Calculated properties

| formula | system | method | remark | result |
|---|---|---|---|---|
| a 2-atom Ni cluster on bare monoclinic HfO2(-111) | lowest form found, unreacted with the surface | r2SCAN+rVV10 | this method missed its lab check; rests on an intact structure that is metastable against reacting with the surface | per-atom dissociation energy of the supported cluster into isolated adatoms 0.74 eV; E_(N−1) + E1 − EN (adsorbed clusters and isolated adatom) 1.47 eV |
| 2-atom Mo cluster on H-passivated Si(111) with one H per surface Si atom | minimum-energy geometry found, adsorbate–surface reaction allowed | rev-vdW-DF2 | the same calculation in r2SCAN+rVV10 missed its lab check; it reacts with the surface, and a lower structure may well be missing | per-atom dissociation energy of the supported cluster into isolated adatoms 0.69 eV; E_f/atom, referenced to the bulk metal 2.82 eV; average energy per atom needed to remove all atoms of the cluster from the surface to vacuum as free atoms 3.94 eV |
| Ti_3 on TiN(111):F, with F in all sites of the next N layer | minimum-energy geometry found, adsorbate–surface reaction allowed | RPBE | the same calculation in r2SCAN+rVV10 missed its lab check; it reacts with the surface, and a lower structure may well be missing; an idealized termination | per-atom dissociation energy of the supported cluster into isolated adatoms 0.91 eV; E_f/atom, referenced to the bulk metal 0.82 eV; average energy per atom needed to remove all atoms of the cluster from the surface to vacuum as free atoms 3.99 eV |
| 2-atom Cu nanocluster on W(110) with O occupying threefold hollows in a (2×1) superstructure at 50% of a monolayer | most stable structure located, not reacted with the substrate | r2SCAN+rVV10 | this method missed its lab check | per-atom dissociation energy of the supported cluster into isolated adatoms 0.18 eV; E_(N−1) + E1 − EN (adsorbed clusters and isolated adatom) 0.37 eV; E_f/atom, referenced to the bulk metal 0.77 eV; average energy per atom needed to remove all atoms of the cluster from the surface to vacuum as free atoms 3.37 eV |
| W_2 supported on α-cristobalite SiO2(101) with Si-CH3 groups at a coverage of 4.9 nm⁻² | most stable structure located, not reacted with the substrate | PBEsol | the same calculation in r2SCAN+rVV10 missed its lab check; rests on an intact structure that is metastable against reacting with the surface | per-atom dissociation energy of the supported cluster into isolated adatoms 2.80 eV; E_(N−1) + E1 − EN (adsorbed clusters and isolated adatom) 5.60 eV |
| Al cluster with 2 atoms on Ru(0001) | most stable structure located, not reacted with the substrate | RPBE | the same calculation in r2SCAN+rVV10 missed its lab check | per-atom dissociation energy of the supported cluster into isolated adatoms 0.01 eV; E_(N−1) + E1 − EN (adsorbed clusters and isolated adatom) 0.01 eV; E_f/atom, referenced to the bulk metal -0.59 eV; average energy per atom needed to remove all atoms of the cluster from the surface to vacuum as free atoms 3.74 eV |
| Al cluster with 5 atoms on Ag(111) | most stable structure located, not reacted with the substrate | r2SCAN+rVV10 | this method missed its lab check | per-atom dissociation energy of the supported cluster into isolated adatoms 0.73 eV; E_(N−1) + E1 − EN (adsorbed clusters and isolated adatom) 1.15 eV; E_f/atom, referenced to the bulk metal 0.37 eV; average energy per atom needed to remove all atoms of the cluster from the surface to vacuum as free atoms 3.37 eV; energy to split into supported clusters of 3 and 2 atoms 1.47 eV |
| a 5-atom Ru cluster on hydroxylated α-Al2O3(0001), with 15.3 bridging OH per nm² | lowest form found, unreacted with the surface | PBEsol | the same calculation in r2SCAN+rVV10 missed its lab check; rests on an intact structure that is metastable against reacting with the surface | per-atom dissociation energy of the supported cluster into isolated adatoms 3.49 eV; E_(N−1) + E1 − EN (adsorbed clusters and isolated adatom) 4.77 eV |
| a 5-atom Ta cluster on monolayer WS2 | lowest form found, unreacted with the surface | rev-vdW-DF2 | the same calculation in r2SCAN+rVV10 missed its lab check | per-atom dissociation energy of the supported cluster into isolated adatoms 3.20 eV; E_f/atom, referenced to the bulk metal 2.81 eV; average energy per atom needed to remove all atoms of the cluster from the surface to vacuum as free atoms 5.44 eV |
| Ta_2 on clean InP(110) | minimum-energy geometry found, adsorbate–surface reaction allowed | HSE06+D3(BJ)//r2SCAN+rVV10 | the same calculation in r2SCAN+rVV10 missed its lab check; an atom lies within the surface; it reacts with the surface, and a lower structure may well be missing | per-atom dissociation energy of the supported cluster into isolated adatoms 0.75 eV; average energy per atom needed to remove all atoms of the cluster from the surface to vacuum as free atoms 6.57 eV |
| Pt_3 on clean ZrN(100) | most stable structure located, not reacted with the substrate | RPBE | the same calculation in r2SCAN+rVV10 missed its lab check | per-atom dissociation energy of the supported cluster into isolated adatoms 0.22 eV; E_f/atom, referenced to the bulk metal 0.24 eV; average energy per atom needed to remove all atoms of the cluster from the surface to vacuum as free atoms 4.59 eV |
| a 5-atom Pt cluster on bare β-Mo2N(001) | lowest form found, unreacted with the surface | RPBE | the same calculation in r2SCAN+rVV10 missed its lab check; a cluster changed between flat and heaped in this method | per-atom dissociation energy of the supported cluster into isolated adatoms -0.11 eV; E_f/atom, referenced to the bulk metal -0.19 eV; average energy per atom needed to remove all atoms of the cluster from the surface to vacuum as free atoms 5.02 eV |
| gold cluster (n = 4) on a bare theta-phase TaN(0001) substrate with an tantalum-terminated surface | most stable structure located, not reacted with the substrate | RPBE | the same calculation in r2SCAN+rVV10 missed its lab check | per-atom dissociation energy of the supported cluster into isolated adatoms -0.13 eV; E_(N−1) + E1 − EN (adsorbed clusters and isolated adatom) -0.26 eV; E_f/atom, referenced to the bulk metal -1.03 eV; average energy per atom needed to remove all atoms of the cluster from the surface to vacuum as free atoms 3.48 eV; energy to split into supported clusters of 2 and 2 atoms -0.25 eV |
| a 2-atom Ag cluster on bare AlN(10-10) | lowest form found, unreacted with the surface | HSE06+D3(BJ)//r2SCAN+rVV10 | the same calculation in r2SCAN+rVV10 missed its lab check | per-atom dissociation energy of the supported cluster into isolated adatoms 0.61 eV; E_(N−1) + E1 − EN (adsorbed clusters and isolated adatom) 1.21 eV; average energy per atom needed to remove all atoms of the cluster from the surface to vacuum as free atoms 2.17 eV |
| Ag cluster with 2 atoms on Cu(100) | most stable structure located, not reacted with the substrate | r2SCAN+rVV10 | this method missed its lab check | per-atom dissociation energy of the supported cluster into isolated adatoms 0.11 eV; E_(N−1) + E1 − EN (adsorbed clusters and isolated adatom) 0.23 eV; E_f/atom, referenced to the bulk metal 0.22 eV; average energy per atom needed to remove all atoms of the cluster from the surface to vacuum as free atoms 2.95 eV |
| Al ad-cluster of 3 atoms on Al(111) | most stable structure located, not reacted with the substrate | RPBE | the same calculation in r2SCAN+rVV10 missed its lab check | per-atom dissociation energy of the supported cluster into isolated adatoms 0.31 eV; E_(N−1) + E1 − EN (adsorbed clusters and isolated adatom) 0.59 eV; E_f/atom, referenced to the bulk metal 0.40 eV; average energy per atom needed to remove all atoms of the cluster from the surface to vacuum as free atoms 2.76 eV |